Computed values

DFT (PBE) run on La4PN3 in Pm-3m finished: maximum zone-centre vibrational frequency of the computational cell = 262.9 cm-1
rev-vdW-DF2 run on WTe2 in Pmn2_1 finished: volume = 26 Å³ per atom
DFT (LDA) run on Al4PAs3 in Amm2 finished: effective mass of electrons = 0.36 m_e
HSE06@PBE run on SnO2 in P3_221 finished: calculated min. direct gap = 3.446 eV [experimental value: SnO2 (P42/mnm): band gap = 3.6 eV (n-type)]
DFT (r2SCAN) run on Al3InP4 in P-43m finished: incompressibility = 85 GPa
DFT (PBE) run on La2YAlO6 in R-3 finished: c13 = 81.49 GPa, c33 = 236.0 GPa, c44 = 40.65 GPa, Poisson's ratio ν_H in the Hill approximation = 0.338
DFT (PBEsol) run on ScTaAl2 in Pmn2_1 finished: lattice constant a = 3.764 Å, lattice parameter b = 7.443 Å, cell parameter along the c axis = 5.219 Å, ρ = 6.357 g/cm3, average distance from each atom to its closest neighbor = 2.632 Å, shortest interatomic distance d_min = 2.542 Å
DFT (LDA) run on WMoSSe3 in Cm, sheet, 2 layers finished: m_h* (harmonic average over directions) = 1.239 m_e
SevenNet-l3i5 (machine-learned potential) run on GaSe, neutral Se monovacancy in a sheet, 36-atom simulation cell, Se-rich chemical potentials finished: E_f = 2.1 eV
hybrid DFT (HSE06) run on Sn2S3Se in Ima2 finished: calculated largest energy gap near the Fermi level = 1.504 eV, calculated E_gap (HOMO-LUMO) = 1.504 eV
MS2 run on r-BN, two-dimensional structure, 1-layer-thick film finished: VBM depth below vacuum = 5.9 eV
DFT (PBE) run on HfZr in P-6m2, substitutional Sc impurity at the Zr site, substituted fraction x = 1/18 finished: lattice constant a = 3.220 Å, cell parameter along the c axis = 5.116 Å, doped-site bond distance d_avg, averaged over the 12 nearest neighbours = 3.191 Å, per-atom volume change ΔV/V_0 = -0.034 %